{"compound": "ScCuIn", "space_group": "P-62m", "method": "DFT (LDA)", "remark": "doubtful: it includes the strain energy of another functional's geometry", "heat of formation [eV atom⁻¹]": -0.40}
{"compound": "Ba2Pd4ZnAs3", "space_group": "P-4m2", "system": "neutral Zn-on-As antisite (5-fold site), 30-atom cell, from the pure elements", "method": "DFT-r2SCAN", "formation energy [eV]": 0.80}